[r2SCAN+rVV10] Ia-3 Mg3P2 (110)/Imma MgB7 (010) interface: work of separation = 2.28 J/m², shortest distance across = 2.05 Å, interface dipole = 0.0617 eV
[r2SCAN+rVV10] P4/mmm TiAl (110)/R-3m KLuS2 (0001) interface: shortest distance across = 3.57 Å, interface dipole = 2.33 eV
[r2SCAN+rVV10] Fm-3m Rb2PbCl6 (110)/F-43m ZnSe (110) interface: work of separation = 0.480 J/m², shortest distance across = 2.21 Å, interface dipole = 0.620 eV
[evGW0] AlSiP (P3m1, #156): calculated band gap = 1.9 eV